Computed values

## Al2O3 in non-crystalline form, reaction Al-O + NH3 → Al-NH2 + H-O of one molecule with one Al-O bond, scission of a representative 1.77 Å bond, with 4 O around the attacked aluminum and 3 Al around the leaving oxygen, whose other bonds lie 115° and 118° from it
transition-state theory on r2SCAN+rVV10 results
remark: not checked against measurements; a learned potential made the glass; other bonds change too; may be several orders of magnitude too high; the search is unsure in glasses with a metal; includes the molecule's move from another atom, where it may react more easily; rough, as the saddle's unstable mode wasn't resolved; the attacked bond doesn't fully break; a higher saddle may lie on the way; no tunnelling or back reaction
log10 rate coefficient (s⁻¹, molecule already at the bond, 25 °C): -10.0

## amorphous Si3N4 with 4.3×10¹⁴ cm⁻² NH2 and 4.3×10¹⁴ cm⁻² NH, reaction N-H* + Ru(tmm)(CO)3 → N-Ru(CO)3(tmm·H)* (Ru(tmm)(CO)3 = tricarbonyl(trimethylenemethane)ruthenium) at a full inhibitor layer of dichlorodimethylsilane (bound by SiMe2Cl2 + H* → SiC2H6Cl* + HCl; 2.6 per nm²), less one molecule per cell,, cell footprint 1.16 nm²
ωB97M-V//r2SCAN+rVV10 results
remark: not checked against measurements; from a constrained structure, not a true saddle; its edge-sharing tetrahedra may be unusually reactive; one patch of a glass that a learned potential made; the slab has a lower form; the true top may be higher
transition-state energy relative to the separated reactants: 0.76 eV
activation barrier from the adsorbed state: 1.41 eV
TS energy on the inhibited surface relative to that on the uninhibited surface, each at its best site: 0.21 eV

## amorphous SiO2 with a surface concentration of 1.4 free –OH sites/nm², etch step (*O)3SiF + HF(g) + HF(g) → (*O)2SiF2 + *OH + HF(g) (HF breaking the Si-O back bond, with a second HF as the proton's relay), Si site with initial bond lengths Si-F 1.58 Å and Si-O 1.63, 1.63, 1.65 Å, breaking the 1.65 Å bond, 1.45 nm² cell
r2SCAN+rVV10 results
remark: one patch of a glass that a learned potential made; one site of one small amorphous model; other bonds change too; the surface is metastable, as it has a lower form
zero-point energy correction to the TS energy with respect to the isolated reactants: 0.08 eV
vibrational zero-point energy of the separated products relative to that of the separated reactants: 0.12 eV

## first transition state in the aqueous oxidation of the Si-Ge bond of Si(OH)3-GeH3 (a cluster model of SiGe) by H2O2, 3 further explicit waters, etchant at 1 mol/L, multistep oxidation; at this point: Si-O forms and H transfer
ωB97M-V/SMD//B3LYP-D4 results
Wiberg bond index (WBI) for the Si-Ge bond to the departing group: 0.85
IAO atomic charge at the Si centre: 1.54 e
IAO-derived partial atomic charge on the Ge being displaced: 0.12 e
Wiberg bond order of the Si–O bond being formed: 0.35

## non-crystalline In–Ga–Zn oxide with [In]:[Ga]:[Zn] = 1:3:2, 11 non-hydroxyl O atoms (those within 4 Å of the defect) at interstitial H (charge -1; as a hydroxyl; nearest metals Zn at 2.4 Å, Zn at 2.5 Å, Zn at 2.8 Å, In at 2.9 Å and Ga at 2.9 Å)
r2SCAN meta-GGA results
remark: not checked against measurements; a learned potential made the glass; metals trap two of the electrons, and in HSE06 such forms are almost never as stable as charge +1; without the cell's charged background, about 0.2 eV higher per unit of positive charge
average initial-state O 1s core-level binding energy shift relative to the same atoms in the defect-free structure: -0.15 eV

## polar orthorhombic (Pca21) ZrO2 with Ti on 18.8% of the cation sites, at zero stress, single quasirandom Zr26Ti6O64 supercell without domain walls, tensor axes: 1 long axis, 3 along P (P = 0 in fluorite)
r2SCAN+rVV10 results
clamped-ion elastic modulus C33: 431 GPa

## Si(100)(2×1) with two H atoms per dimer (one on each Si), etch step (*Si)2(*SiH)SiF + HF(g) → (*Si)(*SiH)SiF2 + *SiH (HF breaking the Si-Si back bond; biaxially strained by +2%), computational cell spanning 1.23 nm² in the surface plane
r2SCAN+rVV10 results
length of the newly formed Si–F bond in the product: 1.60 Å
length of the newly formed Si–H bond in the product: 1.49 Å

## a-InGaZnO4 (cooling rate 3 K/ps), In atom (bonded to 5 O at 2.07 to 2.34 Å), pristine, quenched model 4
LAK on r2SCAN geometries results
remark: such values missed their lab check, which had only other elements; a learned potential made the glass
¹¹⁵In NQCC (C_Q): 242 MHz

## Pt(001)/P4mm-PbTiO3(001)/Pt(001) junction in short circuit, 9 cation planes thick, ending in TiO2, fcc Pt strained to fit the film, abrupt single-domain model, planes counted from the interface that the polarization points away from
r2SCAN+rVV10 results
remark: not checked against measurements
local cation–anion polar displacement normal to the interface at cation plane 7: 0.27 Å
local cation–anion polar displacement normal to the interface at cation plane 8: 0.31 Å
local cation–anion polar displacement normal to the interface at cation plane 9: 0.33 Å

## reaction cyclo[CH2CH2CH2CHCH]* → cyclo[CH2CH2CHCHCH]* + H* on Si-terminated hexagonal MoSi2(10-11)
r2SCAN+rVV10//rev-vdW-DF2 results
remark: not checked against measurements
reaction energy with each species adsorbed separately: 0.39 eV

## non-crystalline In–Ga–Zn oxide with [In]:[Ga]:[Zn] = 2:1:1, O atom (bonded to 3 In; 3.63 Å from the defect) at interstitial H (charge +1; as a hydroxyl; nearest metals Zn at 2.3 Å, Zn at 2.3 Å, In at 2.6 Å, Ga at 2.8 Å and In at 3.0 Å)
r2SCAN meta-GGA results
remark: such values missed their lab check; a learned potential made the glass
¹⁷O quadrupole coupling C_Q (eQV_zz/h): 4.78 MHz
electric-field-gradient (EFG) asymmetry η: 0.14

## dissociative electron attachment to gas-phase HCN yielding CN⁻ + H, parent molecule: hydrogen cyanide
CCSD(T)//ωB97X-D3(BJ) results
remark: not checked against measurements
thermodynamic threshold (T = 0 K): 1.53 eV